Calculated properties

a-InZnO (In:Zn = 1:3), 19 O atoms (those within 4 Å of the defect) at an O vacancy with one H 3.5 Å away (charge -1; as H on metal; the missing O was bonded to 1 In and 3 Zn; the metals nearest to the vacant site are Zn at 1.5 Å, Zn at 2.0 Å, Zn at 2.1 Å, In at 2.1 Å and In at 3.5 Å); r²SCAN (remark: not checked against measurements; a learned potential made the glass; it may ionize in a larger cell; metals trap two of the electrons, and in HSE06 such forms are almost never as stable as charge +1; without the cell's charged background, about 0.2 eV higher per unit of positive charge); mean O 1s ΔBE (initial state, same atoms, defective minus defect-free) -0.07 eV
a-In–Ga–Zn–O with cation ratio In:Ga:Zn = 1:4:1, 12 O atoms (those within 4 Å of the defect) at interstitial H (charge -1; as H on metal; nearest metals Ga at 1.8 Å, In at 1.9 Å, Ga at 2.2 Å, Ga at 3.2 Å and Ga at 3.3 Å); r²SCAN (remark: not checked against measurements; a learned potential made the glass; usually not the lowest form at this charge; includes a lasting rearrangement of the glass; without the cell's charged background, about 0.2 eV higher per unit of positive charge); mean O 1s ΔBE (initial state, same atoms, defective minus defect-free) -0.08 eV